* Mg2AsPSe6 (R3): DD-RSH-CAM calculated band gap 2.97 eV
* SnIn2CdAs4 (I-42m, #121): HISS+SOC calculated band gap 0.60 eV
* Si4C3Ge (P-43m, #215), -3% (001) biaxial strain: r²SCAN+D3(BJ) calculated band gap 0.00 eV
* AuCu6Zn (P4/mmm): hybrid DFT (HSE06) calculated band gap 0.00 eV